Calculated properties

Crystal; Symmetry; Functional; Result
La2BiTe; R-3m, no. 166; r2SCAN+rVV10; "quadrupole coupling size (Bi) 33.6 MHz; highest NQR line (Bi) 5.60 MHz; field gradient Vzz (Te) -2.20 ×10²¹ V/m²; field gradient's asymmetry (Te) 0.00"
KBiCuCl5; C2/c; r2SCAN+rVV10; "quadrupole coupling size (Bi) 186 MHz; highest NQR line (Bi) 30.8 MHz; field gradient Vzz (Cu) 1.04 ×10²¹ V/m²; field gradient's asymmetry (Cu) 0.39; quadrupole coupling size (Cu) 5.55 MHz; highest NQR line (Cu) 2.84 MHz"
Sc3CoGa3Si2; P-62m, no. 189; DFT-r2SCAN; "quadrupole coupling size (Co) 43.4 MHz; highest NQR line (Co) 9.30 MHz; field gradient Vzz (Ga) -7.67 ×10²¹ V/m²; field gradient's asymmetry (Ga) 0.14; quadrupole coupling size (Ga) 31.7 MHz; highest NQR line (Ga) 15.9 MHz"
Nd(SO4)(OH); P2_1/c, no. 14; DFT-r2SCAN; "quadrupole coupling size (S) 2.76 MHz; highest NQR line (S) 1.44 MHz"
TiAu3Al2; P6_3/mmc, no. 194; DFT-r2SCAN; "quadrupole coupling size (Al) 8.27 MHz; highest NQR line (Al) 2.48 MHz"
KAsP2S6; P2_1, no. 4; r2SCAN+rVV10; "quadrupole coupling size (As) 103 MHz; highest NQR line (As) 51.3 MHz"
C9H12BrNO3S; P-1; r2SCAN+rVV10; "quadrupole coupling size (S) 7.51 MHz; highest NQR line (S) 3.81 MHz; field gradient Vzz (Br) 73.1 ×10²¹ V/m²; field gradient's asymmetry (Br) 0.04; quadrupole coupling size (Br) 546 MHz; highest NQR line (Br) 273 MHz"
K3LiU3S8; R-3m, no. 166; r2SCAN+rVV10; "quadrupole coupling size (Li) 0.036 MHz; highest NQR line (Li) 0.018 MHz"
SrAg6Al2; P4/mmm, no. 123; DFT-r2SCAN; "quadrupole coupling size (Al) 0.978 MHz; highest NQR line (Al) 0.293 MHz"
Sr2Au6Al3; R-3c; DFT-r2SCAN; "quadrupole coupling size (Al) 4.84 MHz; highest NQR line (Al) 1.38 MHz"
Ba2LuRuO6; Fm-3m; DFT-r2SCAN; "quadrupole coupling size (Lu) 4.01 MHz; highest NQR line (Lu) 0.860 MHz; field gradient Vzz (Ru) 0.006 ×10²¹ V/m²; field gradient's asymmetry (Ru) 0.00; quadrupole coupling size (Ru) 0.063 MHz; highest NQR line (Ru) 0.019 MHz"
RbKCuF6; P312; DFT-r2SCAN; "quadrupole coupling size (K) 5.01 MHz; highest NQR line (K) 2.52 MHz; field gradient Vzz (Cu) 14.6 ×10²¹ V/m²; field gradient's asymmetry (Cu) 0.02; quadrupole coupling size (Cu) 77.5 MHz; highest NQR line (Cu) 38.7 MHz"
LaMg2Al; Cmcm, no. 63; DFT-r2SCAN; "quadrupole coupling size (Mg) 2.05 MHz; highest NQR line (Mg) 0.586 MHz; field gradient Vzz (Al) 1.40 ×10²¹ V/m²; field gradient's asymmetry (Al) 0.89; quadrupole coupling size (Al) 4.95 MHz; highest NQR line (Al) 1.33 MHz"
CaSc2MoO6; P1, no. 1; r2SCAN+U; "quadrupole coupling size (Mo) 5.86 MHz; highest NQR line (Mo) 1.71 MHz"
Ti4ZnInN2; P-6m2, no. 187; DFT-r2SCAN; "quadrupole coupling size (In) 408 MHz; highest NQR line (In) 67.9 MHz; field gradient Vzz (N) -0.10 ×10²¹ V/m²; field gradient's asymmetry (N) 0.00; quadrupole coupling size (N) 0.050 MHz; highest NQR line (N) 0.038 MHz"
RbCrP2O5S2; C2, no. 5; DFT-r2SCAN; "quadrupole coupling size (S) 26.1 MHz; highest NQR line (S) 14.1 MHz"
Ba2MgAu3Bi4; P-4m2; r2SCAN+rVV10; "quadrupole coupling size (Mg) 3.01 MHz; highest NQR line (Mg) 0.904 MHz"
CaZrPt2Ga2; P-3m1, no. 164; DFT-r2SCAN; "quadrupole coupling size (Zr) 10.1 MHz; highest NQR line (Zr) 3.02 MHz; field gradient Vzz (Ga) 15.1 ×10²¹ V/m²; field gradient's asymmetry (Ga) 0.00; quadrupole coupling size (Ga) 62.4 MHz; highest NQR line (Ga) 31.2 MHz"
CaCo2SiB; I4mm, no. 107; DFT-r2SCAN; "quadrupole coupling size (B) 1.44 MHz; highest NQR line (B) 0.722 MHz"
LaPtGa; P-6m2, no. 187; DFT-r2SCAN; "quadrupole coupling size (Ga) 48.5 MHz; highest NQR line (Ga) 24.2 MHz"
Ni5AlB2; Immm, no. 71; DFT-r2SCAN; "quadrupole coupling size (B) 0.363 MHz; highest NQR line (B) 0.183 MHz"
ZrMn2C2; P-3m1, no. 164; DFT-r2SCAN; "quadrupole coupling size (Mn) 24.1 MHz; highest NQR line (Mn) 7.23 MHz; field gradient Vzz (C) 0.63 ×10²¹ V/m²; field gradient's asymmetry (C) 0.00"
La2MgSnC; P4/mmm, no. 123; DFT-r2SCAN; "quadrupole coupling size (Mg) 21.8 MHz; highest NQR line (Mg) 6.55 MHz; field gradient Vzz (Sn) -4.85 ×10²¹ V/m²; field gradient's asymmetry (Sn) 0.00; field gradient Vzz (C) 2.06 ×10²¹ V/m²; field gradient's asymmetry (C) 0.00"
C14H12ClCuN2O4; C2/c, no. 15; r2SCAN+rVV10; "quadrupole coupling size (Cu) 93.7 MHz; highest NQR line (Cu) 47.0 MHz; field gradient Vzz (Cl) 6.40 ×10²¹ V/m²; field gradient's asymmetry (Cl) 0.17; quadrupole coupling size (Cl) 12.6 MHz; highest NQR line (Cl) 6.35 MHz"
Ti3Cu2O; P4_132, no. 213; DFT-r2SCAN; "quadrupole coupling size (Cu) 4.99 MHz; highest NQR line (Cu) 2.56 MHz; field gradient Vzz (O) 1.41 ×10²¹ V/m²; field gradient's asymmetry (O) 0.01; quadrupole coupling size (O) 0.871 MHz; highest NQR line (O) 0.261 MHz"
HfZrPt2Cu2In2; P-4m2; DFT-r2SCAN; "quadrupole coupling size (Zr) 1.95 MHz; highest NQR line (Zr) 0.585 MHz; field gradient Vzz (Cu) 0.47 ×10²¹ V/m²; field gradient's asymmetry (Cu) 0.88; quadrupole coupling size (Cu) 2.51 MHz; highest NQR line (Cu) 1.40 MHz"
MgRh6Ge3P; P-6m2, no. 187; DFT-r2SCAN; "quadrupole coupling size (Ge) 44.1 MHz; highest NQR line (Ge) 7.02 MHz; field gradient Vzz (P) 0.85 ×10²¹ V/m²; field gradient's asymmetry (P) 0.00"
C11H10F3IN2O3S; P-1, no. 2; r2SCAN+rVV10; "quadrupole coupling size (I) 3010 MHz; highest NQR line (I) 903 MHz"
LaPtGa2Si; I4mm, no. 107; DFT-r2SCAN; "quadrupole coupling size (Ga) 42.0 MHz; highest NQR line (Ga) 21.0 MHz; field gradient Vzz (Si) -2.14 ×10²¹ V/m²; field gradient's asymmetry (Si) 0.00"
K2Hf(BO3)2; R-3m, no. 166; DFT-r2SCAN; "quadrupole coupling size (Hf) 293 MHz; highest NQR line (Hf) 62.7 MHz; field gradient Vzz (B) 2.70 ×10²¹ V/m²; field gradient's asymmetry (B) 0.00; quadrupole coupling size (B) 2.65 MHz; highest NQR line (B) 1.33 MHz"
SrBi; P4/mmm, no. 123; r2SCAN+rVV10; "quadrupole coupling size (Bi) 786 MHz; highest NQR line (Bi) 131 MHz"
C16H19NO; P-1, no. 2; r2SCAN+rVV10; "quadrupole coupling size (N) 3.66 MHz; highest NQR line (N) 3.04 MHz"